We ran DFT (PBEsol) on a neutral Pu antisite on the Pt site in C15 PuPt2 (24-atom cell) and found that its density of states within about 0.4 eV of the Fermi level is 2.356 states/eV per atom, its spin polarisation near the Fermi level is 80.78 %, its net spin moment of the cell is 48.16 μB and its largest spin moment on one atom is 5.058 μB. We ran DFT (PBEsol) on a Pd dopant on a Pt site in MgCu2-type BaPt2 (1 in 16) and found that its density of states within about 0.4 eV of the Fermi level is 0.472 states/eV per atom. We ran r2SCAN meta-GGA on Fe4Co in P-3m1 and found that its density of states within about 0.4 eV of the Fermi level is 1.395 states/eV per atom. We ran DFT (PBEsol) on a neutral Nb-site vacancy (site 4 of 5) in Nb10Mo in C2/m (33-atom cell, Nb-rich) and found that its formation energy is 3.35 eV. When Be3ZnO4(100) in I-42m (10.0 Å film) is calculated with MACE-MPA-0 (machine-learned potential), the surface energy is 2.67 J/m2. We ran DFT-LDA on ZnTiO3(001) in P-1 (10.0 Å film) and found that its electron affinity is 4.72 eV. We ran HSEsol on the (11-20) surface of RbK5As2 in P3m1 (14.4 Å film) and found that its ionization energy is 2.39 eV. We ran DFT (PBEsol) on PdAu2Sn2(001) in C2/c (13.1 Å film) and found that its work function is 4.64 eV. When the (100) surface of UOS in P4/nmm (3.7 Å film) is calculated with SevenNet-l3i5 (machine-learned potential), the surface energy is 0.31 J/m2. When a neutral C interstitial in MnPdNi2 in P4/mmm (32-atom cell) is calculated with PBEsol+DMFT, the largest lasting moment of a d shell in the paramagnet is 3.681 μB and the largest instantaneous moment of a d shell is 3.814 μB. When a neutral Al-site vacancy (site 3 of 3) in NbNi4Al5 in P4/mmm (40-atom cell) is calculated with r2SCAN meta-GGA, the mean outward shift of the defect site's first shell of neighbours is -0.035 Å and the largest shift of a host atom is 0.059 Å. When a Sb dopant on a Ge site in FeGe2 in I4/mcm (1 in 16) is calculated with PET-OMat-S (machine-learned potential), the substitution energy is 0.53 eV. When the (110) surface of HfTiMoPd in P4mm (9.1 Å film) is calculated with BLYP, the work function is 3.94 eV. We ran MS-B86bl on an Ir dopant on a Pt site in PtTe in R-3m (1 in 14) (remark: doubtful: it includes the strain energy of another functional's geometry) and found that its substitution energy is 0.98 eV. When Ir3Si(101) in I4/mcm (6.6 Å film) is calculated with mBEEF, the density of states within about 0.2 eV of the Fermi level is 0.824 states/eV per atom. When KNa3Ag2SbBi in Pm is calculated with r2SCAN meta-GGA, the formation energy is -0.40 eV/atom.